With r2SCAN meta-GGA, we obtain for a (10-10)-oriented Mn2AlC surface (space group P63/mmc, #194) a work function φ of 4.44 eV.
With diffusion Monte Carlo on cohesion (with LDA's fixed nodes, against r²SCAN), we obtain for Na5SiP3 (space group P21/c, #14) a DMC correction to the cohesive energy of -0.02 eV/atom.
Calculations on Ba2SrSeO6 (space group Fm-3m, #225) with r²SCAN+rVV10 yield a net spin moment of 0.00 μB per atom.
Calculations on a (211)-oriented AgAlTe2 surface (space group I-42d, #122) with r2SCAN meta-GGA yield an E_surf of 0.41 J/m^2.
With r2SCAN meta-GGA, we obtain for Hf3BN2 (space group Immm, #71) a mass per unit volume of 12.88 g/cc, an energy relative to the most stable decomposition products of 10 meV atom⁻¹, a cohesive energy of the solid of 7.38 eV/atom and a N(E_F) of 0.21 per eV per atom.
Calculations on LaPtP (space group P63/mmc, #194) with r2SCAN meta-GGA yield a mass per unit volume of 9.52 g/cc, an energy relative to the most stable decomposition products of -90 meV atom⁻¹, a cohesive energy of the solid of 5.88 eV/atom and a N(E_F) of 0.28 per eV per atom.
Calculations on TiP (space group I41md, #109) with r2SCAN meta-GGA yield a G-modulus of 84.5 GPa and a Young's modulus (Y) of 210 GPa.
Calculations on NaInSe2 (space group R-3m) with r2SCAN meta-GGA yield a net spin moment of 0.00 μB per atom.